Computed values

1. amorphous InGaZnO_x (In/Ga/Zn molar ratio 1/2/1), O atom (of a hydroxyl; neighbours Ga at 1.90 Å (which has 4 O), Ga at 1.97 Å (5 O); H at 0.971 Å; 0.97 Å from the defect) at interstitial H (charge +1; as a hydroxyl; nearest metals Ga at 2.4 Å, Ga at 2.4 Å, Zn at 2.4 Å, Ga at 2.7 Å and Zn at 2.8 Å): LAK on r2SCAN geometries (remark: such values missed their lab check; a learned potential made the glass; the sign means little, as η is near 1) C_Q(¹⁷O) -6.70 MHz, quadrupolar asymmetry parameter η_Q 0.82
2. HfZrO₄ (Pc), carbon atom occupying an oxygen lattice site complexed with a magnesium atom occupying a hafnium lattice site, polar orthorhombic phase, Hf and Zr in alternate (001) planes, charge +2, at a 3-fold site of O, C1 symmetry, local vibrational mode: the 3rd highest of 3: r2SCAN (remark: its lab check passed, but had no case like this; may lie within the host's longitudinal optical band) harmonic isotopic shift Δν relative to ¹²C on ¹³C labeling of the defect's C atom -5.3 cm-1
3. CoCl2(10-14) with one added CoCl2 unit, reaction Co(acac)* + Cl* → CoCl(acac)(g) at the added Co atom (originally bonded to 4 Cl), 1.49 nm² cell: RPBE//r2SCAN+rVV10 (remark: not checked against measurements; its electronic state is in doubt) desorption energy of the etching product 0.24 eV
4. CHC(C)O adsorbed on Rh(211) precovered with 16.9 O per nm², 1.07 nm² cell: rev-vdW-DF2 (remark: the surface itself rearranges; the layer rearranges into a higher form than its reference, and a lower one may exist; an adsorbed state may be short-lived; the layer has a lower arrangement that the search missed; may include a further rebuilding of the surface; the layer is metastable) shortest C-Rh distance (adsorbate C, surface Rh) 1.94 angstrom, shortest O-Rh distance (adsorbate O, surface Rh) 2.04 angstrom, largest C-C bond length inside the adsorbate 1.48 angstrom, d(C–H) in the adsorbate 1.10 angstrom, d(C–O) in the adsorbate 1.30 angstrom
5. Ir4/Co(0001), best structure from the search, no reaction with the substrate: r2SCAN+rVV10 (remark: this method missed its lab check; a larger cell may hold a lower, longer shape; rests on an intact structure that is metastable against reacting with the surface) E_b/n relative to isolated adatoms (positive = attractive) 0.47 eV, E_detach (one atom to an isolated adatom) 1.00 eV, formation energy per metal atom (reference: bulk metal) 1.25 eV, binding energy per atom relative to free atoms (positive = bound) 6.32 eV, E_frag (2 + 2 atoms, fragments adsorbed) 1.37 eV
6. Mo on S's site beside a vacancy of S across the layer in free-standing monolayer 2H-MoS2: r2SCAN+rVV10 (remark: such values missed their lab check) (+1/0) defect level above the top of the valence band 0.35 eV, (+1/0) defect level below the bottom of the conduction band 1.42 eV, vacuum-referenced (+1/0) charge transition level -5.81 eV, (0/-1) defect level above the top of the valence band 1.61 eV, (0/-1) defect level below the bottom of the conduction band 0.16 eV, vacuum-referenced (0/-1) charge transition level -4.55 eV
7. gas-phase dissociative ionization e⁻ + BMe(NH2)2 → BMe(NH2)⁺ + NH2 + 2 e⁻: PBE0-D3(BJ)//ωB97X-D3(BJ) (remark: not checked against measurements) E_th (thermochemical, 0 K) 11.46 eV
8. polar orthorhombic (Pca21) HfO2 with La on 3.12% of the cation sites and Ta on 3.12% of the cation sites, stress-free, one quasi-random Hf30LaTaO64 cell, uniform polarization reversal with the polar and spacer layers swapping roles: HSE06 on r2SCAN+rVV10 geometries (remark: not checked against measurements; may be too low, as this method's own top may lie elsewhere; another path to the same state is lower) ferroelectric switching barrier 36.9 meV per formula unit
9. the gas-phase reaction SiF3CH3 → CH3F + SiF2: r2SCAN+rVV10//PBE0-D3(BJ) (remark: the same calculation in ωB97M-V missed its lab check on main-group barriers) activation enthalpy at 298 K (one step) 498.6 kJ mol⁻¹
10. amorphous carbon-doped silicon oxide (SiCOH) with a methyl/Si molar ratio of one third (represented by Si₃₀C₁₀O₅₅H₃₀), reaction Si-O + NH3 → Si-NH2 + H-O of one molecule with one Si-O bond, lowest value found among bonds of this type: PBE0-D3(BJ) on r2SCAN+rVV10 geometries (remark: barely checked against measurements; the glass is a bond-switching model; probably about 0.2 eV too low, to judge by coupled cluster on molecules) energy of the transition state with respect to the separated reactants (free molecule and glass) 0.56 eV
11. fluorite CaF₂, tungsten atom occupying a calcium lattice site, μ_i = μ_i(pure element) for every species: r2SCAN with HSE06 band edges (remark: not checked against measurements) formation energy with the Fermi level at midgap 6.80 eV, equilibrium charge state for a mid-gap Fermi level 2 e
12. loss of one O atom from adsorbed CH₃N(CH₃)CH₂CH(CH₂)O to the surface, forming CH₃N(CH₃)CH₂CHCH₂* and O*, on Al-terminated CuAl₂(001) (θ phase): optB88-vdW//rev-vdW-DF2 (remark: not checked against measurements; the surface itself rearranges) reaction energy with each species adsorbed separately -1.19 eV
13. MgO, carbon atom occupying an oxygen lattice site, most stable configuration of each charge state: HSE06 (remark: not checked against measurements) (0/-1) defect level above the top of the valence band 3.73 eV, pressure coefficient of ε(0/-1) − E_V 18 meV/GPa, ∂(E_CBM − ε(0/-1))/∂P 46 meV/GPa
14. capture of a free electron by vapor-phase Ta(SH)₂ with dissociation to Ta(SH)⁻ + SH: CCSD(T)//ωB97X-D3(BJ) (remark: not checked against measurements; a ground state's spin is unsure) E_th (thermochemical, 0 K) 2.91 eV
15. O vacancy–N complex near the amorphous Al₂O₃/bixbyite In₂O₃(001) interface, 0.1 Å into the a-Al₂O₃ from interface 1: HSE06 (remark: one site in one model; one charge is only metastable; includes a wider rearrangement of the stack; this method missed its lab check) E(+2/+1) − E_V in bixbyite In₂O₃ 2.88 eV
16. diamond (C), substitutional nitrogen impurity complexed with a substitutional silicon impurity, most stable configuration of each charge state: HSE06 thermodynamic transition level ε(+1/0) relative to the valence band maximum at a hydrostatic volumetric strain of -1.5% 3.561 eV, thermodynamic transition level ε(+1/0) relative to the valence band maximum at a hydrostatic volumetric strain of +1.5% 3.396 eV, E_v-referenced +1/0 charge-state transition energy at -2% biaxial strain in the (001) plane, most favourable orientation 3.332 eV, E_v-referenced +1/0 charge-state transition energy at +2% biaxial strain in the (001) plane, most favourable orientation 2.938 eV, defect level E(+1/0) − E_v in the most stable orientation, uniaxially stressed along [110] to -1% strain 3.415 eV, defect level E(+1/0) − E_v in the most stable orientation, uniaxially stressed along [110] to +1% strain 3.265 eV
17. reaction Ru(dmpd)* → Ru* + dmpd* on Ru(10-11), dmpd: 2,4-dimethylpentadienyl: harmonic transition-state theory on r2SCAN+rVV10//rev-vdW-DF2 (remark: the same calculation in rev-vdW-DF2 missed its lab check on barriers; no saddle, as the path falls straight to the products) log10 of the rate constant of the forward reaction in s⁻¹ at 200 °C 8.6, log10 of the rate constant of the forward reaction in s⁻¹ at 300 °C 9.4, log10 of the rate constant of the forward reaction in s⁻¹ at 400 °C 9.9, log10 of the reverse rate constant in s⁻¹ at 300 °C, per site at unit coverages 8.2
18. N₂ on N-terminated ε-TaN(101̄1): detailed balance with unit sticking on optB88-vdW//rev-vdW-DF2 (remark: the same calculation in rev-vdW-DF2 missed its lab check on binding energies) log10 k_des (s⁻¹) at 200 °C -1.9, log10 k_des (s⁻¹) at 300 °C 1.3, log10 k_des (s⁻¹) at 400 °C 3.6
19. Σ3 [11̄0] (554̄)/(1̄1̄8) asymmetrical tilt grain boundary in bcc molybdenum: RPBE (remark: the same calculation in r2SCAN missed its lab check) excess energy of the grain boundary per unit area 1.052 J/m2
20. SiMe2(NMe2)2 adsorbed on hydroxylated monoclinic HfO2(-111), with 2.3 terminal OH, 2.3 bridging OH and 2.3 H2O per nm², adsorbed as the whole molecule, 0.76 per square nanometre: r2SCAN+rVV10 Bader net charge on the adsorbed molecule or its fragments 0.07 e, vacuum level shift ΔE_vac due to adsorption -0.54 eV
21. Li₂AgSn (F4̄3m): PBEsol (remark: not checked against measurements) λ_e-ph 0.339, transport EPC constant λ_tr 0.330, logarithmic average phonon frequency ω_log 13.2 meV
22. NH₂/NH-terminated a-Si₃N₄ (4.3 NH₂ nm⁻², 4.3 NH nm⁻²), etch step (*N)2(*NH)SiF + HF(g) → (*N)2SiF2 + *NH2 (HF breaking the Si-N back bond (to *NH), with a neighbouring group of the surface as the proton's relay), site: Si, initial bonds: F 1.61 Å, N 1.70 Å, N 1.78 Å, N 1.82 Å, bond broken: 1.70 Å, cell area: 1.16 nm²: rev-vdW-DF2//r2SCAN+rVV10 (remark: not checked against measurements; one patch of a glass that a learned potential made; one site of one small amorphous model; other bonds change too; the surface is metastable, as it has a lower form) energy of reaction from isolated reactants to product at the most favorable site sampled 1.08 eV
23. amorphous indium gallium oxide with an atomic In:Ga ratio of 1:2, O atom (bonded to 2 Ga; 1.88 Å from the defect) at interstitial H (charge +1; as a hydroxyl; nearest metals Ga at 2.4 Å, In at 2.5 Å, Ga at 2.6 Å, In at 2.7 Å and Ga at 2.8 Å): HSE06 on r2SCAN geometries (remark: such values missed their lab check; a learned potential made the glass) C_Q(¹⁷O) -4.78 MHz
24. otherwise clean mixed-dimer InP(001)-(2×4) surface, reaction AsH3(g) + CH3* → AsH2* + CH4(g) (exchange with a surface group; the molecule's H atom bonds to the surface group's C atom, and the rest of the molecule stays on the surface) at a surface In atom, neighbouring P capped by H, 2.77 nm² simulation cell: transition-state theory on RPBE//r2SCAN+rVV10 (remark: not checked against measurements) log10 r (r in s⁻¹ per free site), from the gas phase at 1 Torr and 400 °C -10.4, log10 r (r in s⁻¹ per free site), from the gas phase at 1 Torr and 550 °C -8.1, log10 r (r in s⁻¹ per free site), from the gas phase at 1 Torr and 700 °C -6.5
25. unsupported ultrathin film of alpha-phase Al₂O₃ (corundum, R3̄c) consisting of 8 cation layers parallel to (0001), hkl in the 4.8 × 4.8 × 13.0 Å cell setting, O → 2 Cl substitution at a coverage of 1 per 20 Å² on each surface: r2SCAN+rVV10 (remark: not checked against measurements) (d_1,2 − d_bulk)/d_bulk for cation planes numbered from the surface (mean over both sides of the slab) -1.7 %, (d_2,3 − d_bulk)/d_bulk for cation planes numbered from the surface (mean over both sides of the slab) 2.6 %, (d_3,4 − d_bulk)/d_bulk for cation planes numbered from the surface (mean over both sides of the slab) -0.5 %, (d_4,5 − d_bulk)/d_bulk for cation planes numbered from the surface (mean over both sides of the slab) 0.0 %
26. ionizing electron–Ir(CO)₂(NO) collision producing Ir(CO)₂ + NO⁺ + 2e in the gas phase: PBE0-D3(BJ)//ωB97X-D3(BJ) (remark: not checked against measurements) E_th (thermochemical, 0 K) 11.75 eV
27. Al₄Ca (I4/mmm), aluminum self-interstitial, in an interstitial hole (non-split), lowest formation energy among the sites found: r2SCAN + dilute-defect thermodynamics (remark: not checked against measurements) E_f^eff (300 °C, stoichiometric) 2.06 eV, Arrhenius formation energy at 300 °C in Al-rich material (0.2 at.% excess Al) 1.87 eV, Arrhenius formation energy at 300 °C in Ca-rich material (0.2 at.% excess Ca) 2.63 eV
28. FSG dielectric (SiOF) with [F] = 7 at.% (Si₃₆F₈O₆₈), one Ar atom, site of lowest insertion energy in one supercell, nearest atom of the unperturbed glass 3.35 Å from its center, tightest contact Ar–O 3.36 Å: PBE0-D3(BJ) on r2SCAN+rVV10 geometries (remark: not checked against measurements; the glass is a bond-switching model) solution energy E_sol (gas-phase reference, negative = bound) -0.23 eV
29. gaseous GaFI2, name: fluorodiiodogallium: binary-encounter-Bethe (BEB) theory on Hartree-Fock orbitals with an ωB97M-V threshold (remark: not checked against measurements) σ_ion (total, electron impact, 12 eV) 0.811 Å², σ_ion (total, electron impact, 15 eV) 3.04 Å², σ_ion (total, electron impact, 20 eV) 6.22 Å², σ_ion (total, electron impact, 30 eV) 10.0 Å², σ_ion (total, electron impact, 50 eV) 12.6 Å², σ_ion (total, electron impact, 70 eV) 12.8 Å²
30. Ti(NMe2)4 adsorbed on Ge(100)-(2×1), with one Cl on each dimer atom, coverage 0.78 per nm², reacted: split into TiC6H18N3Cl (with Cl from the surface, unbound) and C2H6N (on Ge), 1 Ti-N bond opened: r2SCAN+rVV10 (remark: not checked against measurements; other products may be lower) E_ads for reactive adsorption from the gas phase (negative if exothermic) -1.43 eV
31. gaseous SiH(iBu), name: hydrido(isobutyl)silicon: ωB97M-V//ωB97X-D3(BJ) (remark: not checked against measurements) adiabatic electron affinity (AEA) 0.70 eV
32. gas-phase dissociative electron attachment e⁻ + SnH2Ph → SnH2⁻ + Ph: ωB97M-V//ωB97X-D3(BJ) (remark: not checked against measurements) E_th (thermochemical, 0 K) 1.02 eV